With r2SCAN+rVV10, we obtain for a surface Rh atom (bonded to H and 9 Rh, and to Si of the adsorbate; 0.1 Å above the adsorbate-free surface's top heavy atom) beside reacted SiHCl3 (split into Cl2Si (on Rh), H (on Rh) and Cl (on Rh)) on clean Rh(111) surface (coverage 1.01 per nm²) (remark: other products may be lower) a bond distance R(Rh–H) of 1.77 Å, a smallest bonded Rh–Rh distance of 2.66 Å, a largest bonded Rh–Rh distance of 2.74 Å and a Rh–Si(ads) bond length of 2.26 Å.